DFT results

Formula; Space group; System; Method; Isotropic average of the lattice thermal conductivity κ_l at 300 K from MLP-based BTE calculations [W/mK]; Phonon thermal conductivity in the direction of highest conductivity at 300 K from Boltzmann transport calculations with an ML potential [W/mK]; min. principal κ_L (300 K, BTE, MLIP) [W/mK]; κ_L,max/κ_L,min at 300 K (MLIP, BTE); Directionally averaged lattice thermal conductivity κ_L of the isotopically pure crystal at 300 K from the phonon BTE with an ML potential [W/mK]; Average phonon broadening relative to mode frequency at 300 K from the BTE with a machine-learning force field [%]
Br6Ca2Zn; Cm; temperature: 300; Boltzmann equation in PET-MAD, on a structure that the potential relaxed and DFT didn't; 0.77; 0.94; 0.64; 1.47; 0.77; 3.9
CuGaGe2P4; I-42m; temperature: 300; Boltzmann equation in PET-MAD, on a structure that the potential relaxed and DFT didn't; 38.59; 39.32; 37.13; 1.06; 40.83; 0.9
ordered PtSe0.25S0.75; P-42m; temperature: 300; Boltzmann equation in PET-MAD, on a structure that the potential relaxed and DFT didn't; 43.39; 44.79; 40.6; 1.10; 44.39; 0.3
H-BLaO3; P2_1/m; temperature: 300; Boltzmann equation in PET-MAD (on a structure that the potential relaxed and DFT didn't); 1.90; 2.60; 1.30; 2.06; 2.00; 7.7